Calculated properties

Crystal	Space group	Case	Method	Cell length a [Å]	Length of lattice vector c [Å]	Average nearest-neighbor distance at the 6-coordinate dopant site [Å]	ΔV/V (per-atom volumes) [%]
Ti₄NbCN₄	R-3m	P replacing N (next to 6 Ti), 8.33% P	r²SCAN	3.068	37.73	2.345	3.983